DFT results

r2SCAN+rVV10 run on La-doped m-ZrO2 (P21/c, 6.25% cation substitution, charge-compensating vacancies at 1.56% of O sites, dopants sequentially filling neighboring cation planes normal to the polar-phase b axis), stress-free, Zr30La2O63 cell (remark: not checked against measurements) finished: mean optical dielectric constant = 4.88
PBEsol run on Si- and Ce-codoped o-ZrO2 (Pca2₁), Si at 6.25% and Ce at 6.25% of the cation sublattice, stress-free, one quasi-random Zr28Si2Ce2O64 cell (remark: not checked against measurements) finished: mean optical dielectric constant = 5.59
HSE06 run on monoclinic (P21/c) ZrO2 with La on 12.5% of the cation sites and compensating vacancies on 3.12% of the O sites, with the dopants filling adjacent cation planes in turn, normal to the polar phase's a axis, stress-free, Zr28La4O62 cell (remark: not checked against measurements) finished: mean optical dielectric constant = 4.44
PBEsol run on tetragonal (P42/nmc) ZrO2 with Si on 6.25% of the cation sites, with the dopants filling adjacent cation planes in turn, normal to the polar phase's b axis, stress-free, Zr30Si2O64 cell (remark: not checked against measurements) finished: mean optical dielectric constant = 5.48
PBEsol run on Pca2₁ HfO2 with 9.38% Be on cation sites, compensated by vacancies on 4.69% of O sites, stress-free, one quasi-random Hf29Be3O61 cell (remark: not checked against measurements; the polar phase is strongly distorted; a more distorted form of the stress-free polar phase is lower) finished: mean optical dielectric constant = 4.89
LDA run on polar orthorhombic HfO2 whose cation sites are 6.25% Y and 6.25% Gd, with 3.12% of the O sites vacant to compensate, stress-free, one quasi-random Hf28Y2Gd2O62 cell (remark: not checked against measurements) finished: mean optical dielectric constant = 5.01
PBEsol run on O-deficient, B-doped monoclinic HfO2 (P21/c), 6.25% of cation sites holding B and 1.56% of O sites empty for charge neutrality, stress-free, one quasi-random Hf30B2O63 cell (remark: not checked against measurements) finished: mean optical dielectric constant = 4.78
r2SCAN+rVV10 run on O-deficient, Nd-doped monoclinic HfO2 (P21/c), 18.8% of cation sites holding Nd and 4.69% of O sites empty for charge neutrality, stress-free, one quasi-random Hf26Nd6O61 cell (remark: not checked against measurements) finished: mean optical dielectric constant = 4.47
r2SCAN run on C-doped tetragonal ZrO2 (P42/nmc) with 6.25% of the cation sites substituted, stress-free, one quasi-random Zr30C2O64 cell (remark: not checked against measurements; the tetragonal cell is distorted, and is tetragonal only on average) finished: mean optical dielectric constant = 4.88
HSE06 run on polar orthorhombic (Pca21) ZrO2 with Y on 12.5% of the cation sites and Nb on 12.5% of the cation sites, stress-free, one quasi-random Zr24Y4Nb4O64 cell (remark: not checked against measurements) finished: mean optical dielectric constant = 4.71
r2SCAN+rVV10 run on Pca2₁ HfO2 with 6.25% Y on cation sites, compensated by vacancies on 1.56% of O sites, stress-free, one quasi-random Hf30Y2O63 cell (remark: not checked against measurements) finished: mean optical dielectric constant = 4.67
r2SCAN+rVV10 run on Gd- and Ta-codoped o-Hf0.5Zr0.5O2 (Pca2₁), Gd at 3.12% and Ta at 3.12% of the cation sublattice, stress-free, one quasi-random Hf15Zr15GdTaO64 cell (remark: not checked against measurements) finished: mean optical dielectric constant = 4.91